Computed values

| Crystal | Case | Theory | Length of the forming Si–H bond [Å] | Mayer bond order (MBO) of the Si–H bond being formed |
|---|---|---|---|---|
| transition state of the gas-phase ligand exchange AlH(CH3)2 + Si(CH3)3(N(CH3)2) → Al(N(CH3)2)(CH3)2 + SiH(CH3)3 | singlet PES | ωB97X-D3(BJ) | 1.63 | 0.55 |